Computed values

At the r2SCAN+rVV10 level, P-31m Ta2N(10-10) on F-43m BN(110) shows a shortest distance across the interface of 1.67 Å and an interface dipole Δ of -1.10 eV.